Simulation summary

Within DFT (LDA), S2 Se1 Zn3 (space group P3m1) (-1.5% biaxial strain parallel to (0001)) is found to have a strain-induced change in total energy of 5.019 meV/atom and a mean in-plane stress σ_∥ (positive = tensile) of -2.541 GPa.
Sr3Al2As4 (space group C2/c) (+1.5% biaxial strain in the (100) plane, other dimensions held) was studied in PET-OMat-S (machine-learned potential), where its strain-induced change in total energy equals 3.955 meV/atom and its mean in-plane stress σ_∥ (positive = tensile) equals 1.485 GPa.
Al1 In1 N2 (space group R-3m) (+3.6% biaxial strain parallel to (0001)) was studied in DFT (LDA), where its strain-induced change in total energy equals 39.72 meV/atom and its mean in-plane stress σ_∥ (positive = tensile) equals 16.51 GPa.
Within DFT-r2SCAN, SiC (space group I212121) (+0.5% biaxial strain in the (001) plane) is found to have a strain-induced change in total energy of 0.507 meV/atom and a mean in-plane stress σ_∥ (positive = tensile) of 1.647 GPa.
Within DFT-PBEsol, tetragonal yttrium oxyfluoride ([110]–[001] shear strain: +3%) is found to have a strain-induced change in total energy of 1.273 meV/atom and a shear component of the stress tensor of 1.035 GPa.
Within MS2, L12-ordered Au3Cu ([110]–[001] shear strain: +1.2%) is found to have a strain-induced change in total energy of 0.046 meV/atom and a shear component of the stress tensor of 0.331 GPa.
Within SevenNet-0 (machine-learned potential), antiperovskite tetracobalt nitride (-3% biaxial strain parallel to (111)) is found to have a strain-induced change in total energy of 18.91 meV/atom and a mean in-plane stress σ_∥ (positive = tensile) of -10.18 GPa.
Al3 As5 B2 (space group R3m) (-1.2% biaxial strain parallel to (10-10)) was studied in DFT-PBEsol, where its strain-induced change in total energy equals 3.402 meV/atom and its mean in-plane stress σ_∥ (positive = tensile) equals -2.423 GPa.